DFT results

RbDySe4 in P4/nbm by r²SCAN+rVV10 (remark: with most of the surface rearranged) -> elongation ratio of the Wulff shape 1, particle flatness (Wulff model) 1.12, fraction of the Wulff shape covered by the predominant {hkl} family 31 %, weighted surface energy γ̄ (Wulff shape) 0.52 J m⁻², formation energy of a 5 nm nanoparticle -1.258 eV per atom, sphericity Ψ of the equilibrium particle shape 0.94